First-principles data

rev-vdW-DF2 predicts that the elementary step Mo(C<sub>6</sub>H<sub>6</sub>)<sub>2</sub>* → Mo(C<sub>6</sub>H<sub>6</sub>)* + C<sub>6</sub>H<sub>6</sub>* on Mo(110) at an H precoverage of 11.4 nm⁻² (1.75 nm² cell) (remark: DFT didn't follow the whole path) has a Mo-C bond length in the transition state (breaking bond) of 2.19 Å, a transition-state imaginary-mode wavenumber with immobile slab atoms, sign dropped of 41 cm⁻¹, a Q<sub>ads</sub>^TS (Bader, net) of -0.63 e and a zero-point energy correction to the forward activation energy of -0.03 eV.